First-principles data

HfNiP (P6_3/mmc), (11-20) facet, 3.7 Å film by r²SCAN -> mean nearest-neighbour (NN) spacing 2.370 Å, extent of the slab's atomic coordinates along the surface normal 2.127 Å, shortest interatomic distance d_min 2.281 Å
LaAuCuGa2 (P4/nmm), (110) surface, 4.3 Å film by HSE (remark: doubtful: it includes the strain energy of another functional's geometry) -> surface formation energy 1.11 J/m²
CrCu7 (Fm-3m), vanadium dopant on a Cr site, 1 in 4 by r²SCAN -> substitutional energy 0.13 eV
RbHS (rubidium hydrogen sulfide) (Cmcm), (1 0 0) facet, 7.3 Å film by MS1 (remark: doubtful: it includes the strain energy of another functional's geometry) -> surface formation energy 0.16 J/m²
ZrRhCuSi2 (F222) by r²SCAN -> volume per atom 14.7 Å^3/atom
RuPdP (F-43m) by WC (remark: doubtful: it includes the strain energy of another functional's geometry) -> heat of formation -0.50 eV atom⁻¹
Ni3CuSn3 (Cm), (010) surface, 4.0 Å film by LDA (remark: doubtful: it includes the strain energy of another functional's geometry) -> surface formation energy 1.28 J/m²
MgHfBi (I4/mmm), Zr dopant on a Hf site (Zr_Hf), 1 in 10 by r²SCAN -> substitutional energy -0.38 eV
HfPdNiAl (P-6m2), (11-20) facet, 4.1 Å film by HISS -> electronic DOS in a window of about ±0.2 eV centered on the Fermi energy 0.563 states/eV per atom
Zr5C4O (C2/m) by BEEF-vdW -> electronic DOS in a window of about ±0.4 eV centered on the Fermi energy 0.303 states/eV per atom
H4MnS2Cl2 (C2/m) by r2SCAN+D3(BJ) -> average nearest-neighbor distance around S (CN = 2) 1.343 Å
SrPbGe (Pnma) by MACE-MPA-0 (machine-learned potential) -> bulk modulus 36 GPa
CoCuSn2 (P-3m1), (10-10) facet, 3.4 Å film by GGA-PBEsol -> surface formation energy 1.20 J/m²
TaMn2S6 (C2/m), neutral H interstitial, 27-atom cell by r²SCAN -> electronic DOS in a window of about ±0.4 eV centered on the Fermi energy 0.353 states/eV per atom, spin polarization near EF -28.08 %, total magnetization of the cell 14.57 Bohr magnetons, maximum site-projected spin moment 2.830 Bohr magnetons
CrSi4P4 (P1), neutral Si vacancy (site 4 of 4), 36-atom cell by PBEsol+DMFT -> highest long-lived on-site d-electron moment in the paramagnetic (PM) phase 3.520 Bohr magnetons, instantaneous d-shell moment (maximum over sites) 3.706 Bohr magnetons
NbPtCu, (11-20) film, about 9 Å thick, with Li for the outermost Cu by HSE -> work function φ 4.39 eV
YZnAsO (R-3m), neutral O self-interstitial (O_i), 32-atom cell, from the pure elements by AM05 (remark: doubtful: it includes the strain energy of another functional's geometry) -> formation energy E_f -2.03 eV
Pb7S2Se5 (C2/m), I dopant on a S site (I_S), 1 in 6 by PET-MAD-S 1.6 (machine-learned potential) -> substitutional energy 0.47 eV
Fe2Co3Ga (P-3m1) by HSE -> electronic DOS in a window of about ±0.4 eV centered on the Fermi energy 0.374 states/eV per atom, spin polarization near EF -32.97 %, maximum site-projected spin moment 3.221 Bohr magnetons
CaSn2Br6 (C2/m), sheet, 3 layers by HSE -> theoretical lowest direct band-gap energy E_dir 3.264 eV
Mg3ZrCu4 (R-3m), Mo substituting for Zr, 1 in 4 by PET-MAD-S 1.6 (machine-learned potential) -> substitutional energy 1.57 eV
ordered Hg2NI0.5Cl0.5 (P6_3/mmc) by PET-OMat-S (machine-learned potential) -> θD^el 160.3 K
Zr2Pt2Ga (C2/c) by vdW-DF2 (remark: doubtful: it includes the strain energy of another functional's geometry) -> heat of formation -0.78 eV atom⁻¹
Na3Li3ZnNi2O6 (P31m) by MACE-MPA-0 (machine-learned potential) -> volume per atom 11.2 Å^3/atom
Co2Fe (I4/mcm) by r2SCAN+rVV10 -> electronic DOS in a window of about ±0.2 eV centered on the Fermi energy 0.782 states/eV per atom, spin polarization near EF -62.53 %, maximum site-projected spin moment 2.581 Bohr magnetons
CdO (cadmium(II) oxide) (Fm-3m), Ga dopant on a Cd site (Ga_Cd), 1 in 16 by GGA-PBEsol -> substitutional energy -1.39 eV
ZrCuSn (P6_3mc) by r²SCAN -> heat of formation -0.43 eV atom⁻¹
CrPdAs (Pnma), (0 0 1) facet, 3.8 Å film by r²SCAN -> net magnetic moment μ 1.26 μB per atom
Ba2CdSb2 (Cmc2_1) by GGA-PBEsol -> bulk modulus 33 GPa
Ta3Mn (Pm-3n), neutral Mn-on-Ta antisite (Mn_Ta), 32-atom cell, Mn-rich by GGA-PBEsol -> formation energy E_f 0.14 eV
WPt14Pd (P4/mmm) by r²SCAN -> a-axis length 5.567 Å, lattice constant c 7.874 Å
BaPdSn3, (100) film, about 10 Å thick by BLYP (remark: doubtful) -> electronic DOS in a window of about ±0.2 eV centered on the Fermi energy 0.446 states/eV per atom